Calculated properties

1. α-Al2O3 in R-3c, Nb on Al's site, charge -1, 3 unpaired electrons, no free-carrier scattering, 1e20 defects/cm³: HSE06 (partly with r2SCAN force constants) + T-matrix and Boltzmann transport (remark: the same calculation in r2SCAN missed its lab check on dopants that give free carriers; the defect's scattering is probably a little low; leaves out scattering by the defect's spin or reorientation) lattice thermal conductivity at 300 K (perpendicular to c) 27.1 W/(m K), lattice thermal conductivity at 300 K (along c) 27.6 W/(m K)
2. C in Fd-3m, Gd on C's site, charge -1, no free-carrier scattering, 1e20 defects/cm³: r2SCAN + T-matrix and Boltzmann transport (remark: this method missed its lab check on dopants that give free carriers) lattice thermal conductivity at 300 K (with only the defect's mass change) 503 W/(m K), lattice thermal conductivity at 300 K (with only the defect's force-constant change) 485 W/(m K)
3. 4H-SiC, Zn replacing Si, 4H structure, h site of the Si sublattice, defect charge -2, 1 × 10^20 defects per cm³, scattering by free carriers omitted: PBEsol (partly with r2SCAN force constants) + T-matrix and Boltzmann transport (remark: the same calculation in r2SCAN missed its lab check on dopants that give free carriers; the defect's scattering is probably a little low; from a small supercell, whose images affect the defect strongly) lattice thermal conductivity at 300 K (perpendicular to c) 199 W/(m K), lattice thermal conductivity at 300 K (along c) 177 W/(m K)
4. ZnSe: r2SCAN + Boltzmann transport (3- and 4-phonon and isotope scattering) (remark: only informally compared with measurements) lattice thermal conductivity at 300 K (free paths limited by boundaries to 20 nm) 4.22 W/(m K), lattice thermal conductivity at 300 K (free paths limited by boundaries to 100 nm) 8.56 W/(m K), lattice thermal conductivity at 300 K (free paths limited by boundaries to 1000 nm) 14.4 W/(m K)
5. ZnInGaO4 in R3m, W on Zn's site, ordered model, charge +4, no free-carrier scattering, 1e20 defects/cm³, averaged over directions: r2SCAN + T-matrix and Boltzmann transport (remark: this method missed its lab check on dopants that give free carriers; the defect's scattering is probably a little low; the real, disordered material conducts heat much less well) lattice thermal conductivity at 300 K (free paths limited by boundaries to 20 nm) 3.97 W/(m K), lattice thermal conductivity at 300 K (free paths limited by boundaries to 100 nm) 5.95 W/(m K), lattice thermal conductivity at 300 K (free paths limited by boundaries to 1000 nm) 9.69 W/(m K)
6. AlN, Ba replacing Al, direction-averaged, defect charge -1, carrier-phonon scattering not included: r2SCAN + T-matrix and Boltzmann transport (remark: this method missed its lab check on dopants that give free carriers; the defect's scattering is probably a little low) lattice thermal conductivity at 300 K (1e17 defects/cm³) 341 W/(m K), lattice thermal conductivity at 300 K (1e18 defects/cm³) 318 W/(m K), lattice thermal conductivity at 300 K (1e19 defects/cm³) 239 W/(m K), lattice thermal conductivity at 300 K (1e20 defects/cm³) 100 W/(m K), lattice thermal conductivity at 300 K (1e21 defects/cm³) 25.4 W/(m K)
7. AlSb, interstitial Ni, zero net charge: HSE06 (partly with r2SCAN force constants) + T-matrix and Boltzmann transport (remark: the same calculation in r2SCAN missed its lab check) lattice thermal conductivity at 300 K (1e17 defects/cm³) 68.4 W/(m K), lattice thermal conductivity at 300 K (1e18 defects/cm³) 67.1 W/(m K), lattice thermal conductivity at 300 K (1e19 defects/cm³) 57.3 W/(m K), lattice thermal conductivity at 300 K (1e20 defects/cm³) 31.1 W/(m K), lattice thermal conductivity at 300 K (1e21 defects/cm³) 12.2 W/(m K)
8. zinc-blende AlP in F-43m, S on P's site, charge +1, no free-carrier scattering, 1e20 defects/cm³: HSE06 (partly with r2SCAN force constants) + T-matrix and Boltzmann transport (remark: the same calculation in r2SCAN missed its lab check on dopants that give free carriers; the defect's scattering is probably a little low) lattice thermal conductivity at 300 K (free paths limited by boundaries to 20 nm) 13.4 W/(m K), lattice thermal conductivity at 300 K (free paths limited by boundaries to 100 nm) 33.9 W/(m K), lattice thermal conductivity at 300 K (free paths limited by boundaries to 1000 nm) 68.6 W/(m K)
9. MgO, Na replacing Mg, N_defect = 1e20 cm^-3, charge state -1, free-carrier scattering omitted: HSE06 (partly with r2SCAN force constants) + T-matrix and Boltzmann transport (remark: the same calculation in r2SCAN missed its lab check on dopants that give free carriers) lattice thermal conductivity at 300 K (with only the defect's mass change) 54.8 W/(m K)
10. GaAs, Pb replacing Ga, N_defect = 1e20 cm^-3, charge state +1, free-carrier scattering omitted: r2SCAN + T-matrix and Boltzmann transport (remark: this method missed its lab check on dopants that give free carriers; the defect's scattering is probably a little low) lattice thermal conductivity at 300 K (with only the defect's force-constant change) 36.8 W/(m K)
11. rutile SnO2, Y replacing Sn, N_defect = 1e20 cm^-3, charge state -1, free-carrier scattering omitted: r2SCAN + T-matrix and Boltzmann transport (remark: this method missed its lab check on dopants that give free carriers; the defect's scattering is probably a little low) lattice thermal conductivity at 300 K (perpendicular to c) 34.6 W/(m K), lattice thermal conductivity at 300 K (along c) 51.1 W/(m K)
12. cubic BAs in No. 216, interstitial Zn, N_defect = 1e20 cm^-3, charge state +2, free-carrier scattering omitted: HSE06 (partly with r2SCAN force constants) + T-matrix and Boltzmann transport (remark: the same calculation in r2SCAN missed its lab check on dopants that give free carriers) lattice thermal conductivity at 300 K (free paths limited by boundaries to 20 nm) 16.9 W/(m K), lattice thermal conductivity at 300 K (free paths limited by boundaries to 100 nm) 39.0 W/(m K), lattice thermal conductivity at 300 K (free paths limited by boundaries to 1000 nm) 71.9 W/(m K)
13. zinc-blende BP in No. 216, interstitial Si, N_defect = 1e20 cm^-3, charge state +2, free-carrier scattering omitted: r2SCAN + T-matrix and Boltzmann transport (remark: this method missed its lab check on dopants that give free carriers) lattice thermal conductivity at 300 K (with only the defect's force-constant change, as if it had no mass) 233 W/(m K)
14. β-Ga2O3 in C2/m, Al on Ga's site, tetrahedral Ga site, neutral, 1e20 defects/cm³, averaged over directions: r2SCAN + T-matrix and Boltzmann transport (remark: this method missed its lab check) lattice thermal conductivity at 300 K (with only the defect's mass change) 18.1 W/(m K), lattice thermal conductivity at 300 K (with only the defect's force-constant change) 18.4 W/(m K)
15. BN in F-43m, P on N's site, neutral, 1e20 defects/cm³: HSE06 (partly with r2SCAN force constants) + T-matrix and Boltzmann transport (remark: the same calculation in r2SCAN missed its lab check) lattice thermal conductivity at 300 K (with only the defect's mass change) 598 W/(m K), lattice thermal conductivity at 300 K (with only the defect's force-constant change) 731 W/(m K)
16. wurtzite ZnO in P63mc, Mg on Zn's site, neutral, 1e20 defects/cm³: r2SCAN + T-matrix and Boltzmann transport (remark: this method missed its lab check) lattice thermal conductivity at 300 K (perpendicular to c) 41.8 W/(m K), lattice thermal conductivity at 300 K (along c) 46.1 W/(m K)
17. Si, substitutional Te atom, defect charge +1, spin moment 1 μB, 1×10²⁰ defects per cm³, phonon-electron scattering not included: r2SCAN + T-matrix and Boltzmann transport (remark: this method missed its lab check on dopants that give free carriers; leaves out scattering by the defect's spin or reorientation; sensitive to a small gap between the defect's levels) lattice thermal conductivity at 300 K (free paths limited by boundaries to 20 nm) 13.0 W/(m K), lattice thermal conductivity at 300 K (free paths limited by boundaries to 100 nm) 23.0 W/(m K), lattice thermal conductivity at 300 K (free paths limited by boundaries to 1000 nm) 32.4 W/(m K)
18. bixbyite In2O3, Zn replacing In, indium site of C2 point symmetry, charge q = -1, scattering from mobile carriers omitted: HSE06 (partly with r2SCAN force constants) + T-matrix and Boltzmann transport (remark: the same calculation in r2SCAN missed its lab check on dopants that give free carriers; the defect's scattering is probably a little low) lattice thermal conductivity at 300 K (1e17 defects/cm³) 12.8 W/(m K), lattice thermal conductivity at 300 K (1e18 defects/cm³) 12.8 W/(m K), lattice thermal conductivity at 300 K (1e19 defects/cm³) 12.7 W/(m K), lattice thermal conductivity at 300 K (1e20 defects/cm³) 12.3 W/(m K), lattice thermal conductivity at 300 K (1e21 defects/cm³) 9.82 W/(m K)
19. GaN, Ge replacing Ga, N_defect = 1e20 cm^-3, charge state +1, free-carrier scattering omitted: r2SCAN + T-matrix and Boltzmann transport (remark: this method missed its lab check on dopants that give free carriers; the defect's scattering is probably a little low) lattice thermal conductivity at 300 K (perpendicular to c) 213 W/(m K), lattice thermal conductivity at 300 K (along c) 211 W/(m K)
20. beta-Si3N4 in No. 176, Na replacing Si, N_defect = 1e20 cm^-3, charge state -3, free-carrier scattering omitted: r2SCAN + T-matrix and Boltzmann transport (remark: this method missed its lab check on dopants that give free carriers; the defect's scattering is probably a little low; this method makes the pure crystal's conductivity far too high) lattice thermal conductivity at 300 K (perpendicular to c) 51.9 W/(m K), lattice thermal conductivity at 300 K (along c) 91.9 W/(m K)
21. monoclinic ZrO2 in No. 14, lattice parameters a < b < c: PBEsol (partly with r2SCAN force constants) + Boltzmann transport (3- and 4-phonon and isotope scattering) (remark: not checked against measurements; the host's anharmonic force constants fit less well than usual) lattice thermal conductivity at 300 K (along a) 10.4 W/(m K), lattice thermal conductivity at 300 K (along b) 12.4 W/(m K), lattice thermal conductivity at 300 K (perpendicular to a and b) 9.30 W/(m K) [observed: thermal conductivity 7.1 W/(m K) (monoclinic, ceramic, 298 K, undoped)]
22. rutile GeO2, As replacing Ge, charge state +1, free-carrier scattering neglected, defect concentration 1 × 10²⁰ cm⁻³, directionally averaged: r2SCAN + T-matrix and Boltzmann transport (remark: this method missed its lab check on dopants that give free carriers; the change in the bonds probably reaches beyond the atoms calculated) lattice thermal conductivity at 300 K (with only the defect's mass change) 53.5 W/(m K)
23. diamond-cubic Ge in Fd-3m, P on Ge's site, charge +1, no free-carrier scattering, 1e20 defects/cm³: r2SCAN + T-matrix and Boltzmann transport (remark: this method missed its lab check on dopants that give free carriers) lattice thermal conductivity at 300 K (with only the defect's mass change) 55.2 W/(m K), lattice thermal conductivity at 300 K (with only the defect's force-constant change) 56.7 W/(m K)